Calculated properties

* a shorted capacitor of polar (Pca21) Hf0.5Zr0.5O2 (111) between Ru(0001) electrodes, 6 cation planes thick, ordered alloy, hcp Ru strained to fit the film, abrupt single-domain model, polarization counted from cubic fluorite, with 1/4 O added for each outermost cation at its top interface, polarized toward the top interface, at the interface that the polarization points away from: r²SCAN+rVV10 (remark: not checked against measurements) areal number density of film Hf to electrode Ru contacts 15.5 per nm², min. contact length (film Hf to electrode Ru) 3.01 Å, average Hf(film)–Ru(electrode) contact distance 3.43 Å